Computed values

Calculations on a surface Hf atom (bonded to 3 O and 4 F, and to S of the adsorbate; 2.1 Å below the adsorbate-free surface's top heavy atom) beside intact adsorbed MeSH on fluorinated monoclinic HfO$_{2}$(-111) surface (18.3 F/nm²) (coverage 0.76 per nm²) with r2SCAN ΔSCF on r2SCAN+rVV10 geometries (remark: its lab check passed, but had no case like this; the surface is metastable, as it has a lower form; a bond of the surface opens; less sure for a transition metal in a compound) yield a Hf 4f7/2 CLS relative to the substrate component of 0.87 eV, an initial-state contribution to the Hf 4f7/2 core-level shift relative to the substrate peak of 0.77 eV and a final-state contribution to the Hf 4f7/2 core-level shift relative to the substrate peak of 0.10 eV.